First-principles data

Calculations on brookite TiO2 with 2 Ti replaced by Si in a cell of 8 formula units (one quasi-random cell, stress-free, space group Pc) with r²SCAN+rVV10 (remark: not checked against measurements; the brookite cell's phonons weren't tested) yield a mean bond length of Si of 1.794 Å, an effective coordination number of Si of 6, a mean bond length of Ti of 1.936 Å and an effective coordination number of Ti of 5.7. With r²SCAN+rVV10, we obtain for the 180° domain wall on (31-40) in wurtzite SiC (an IDB* with a kink every 3½ cells, whose step moves those kinks, at +4% biaxial strain across the polar axis) a mean bond length of Si (inside a domain) of 1.931 Å, a mean bond length of Si (at the wall) of 1.925 Å and a mean bond length of Si (at the moving wall's transition state) of 1.930 Å.